Task: estimate the r²SCAN result for W<sub>3</sub>TaSe<sub>7</sub>Te [#156] (remark: doubtful: it includes the strain energy of another functional's geometry).
Answer: formation energy -0.58 eV per atom

Task: estimate the BEEF-vdW result for VMoRu [P4/nmm] (remark: doubtful: it includes the strain energy of another functional's geometry).
Answer: formation energy -0.11 eV per atom

Q: What does WC give for Zn<sub>3</sub>MgCa<sub>2</sub>Sr<sub>2</sub> [#69] (remark: doubtful: it includes the strain energy of another functional's geometry)?
A: The formation energy is -0.07 eV per atom.

Q: What does r2SCAN+rVV10 give for MgPt2Al [I4/mmm] (remark: doubtful: it includes the strain energy of another functional's geometry)?
A: The formation energy is -1.00 eV per atom.

Q: What does SevenNet-l3i5 (machine-learned potential) give for BiAc<sub>2</sub>Li<sub>4</sub>Rb<sub>2</sub>Sb<sub>3</sub> [#8]?
A: The formation energy is -0.69 eV per atom.

Task: estimate the r2SCAN+SOC result for PtRu [#166] (remark: doubtful: it includes the strain energy of another functional's geometry).
Answer: formation energy 0.00 eV per atom

Task: estimate the GGA-PBEsol result for MnPdLaGe<sub>2</sub> [#119].
Answer: formation energy -0.68 eV per atom

Q: What does SevenNet-0 (machine-learned potential) give for Al<sub>2</sub>Au<sub>2</sub>U [#67] (remark: not the ground state)?
A: The formation energy is -0.35 eV per atom.